At the r²SCAN + one-dimensional multiphonon theory with HSE06 coupling level, a molybdenum substitutional on hafnium in monoclinic hafnium oxide (total magnetic moment 1 μB for q = +1 and 2 μB for q = 0) (remark: the host also self-traps holes; from an extrapolated curve; such values missed their lab check badly, and real capture can be far faster) shows a direct multiphonon capture cross-section at 300 K (hole capture at charge 0) of 1e-18 cm².